At the r2SCAN+rVV10 level, Ga₂Fe₂S₅ (P3̄m1) shows a density of 4.02 g/cm³, an energy above competing phases of 42 meV/atom and a cohesive energy of 4.13 eV/atom.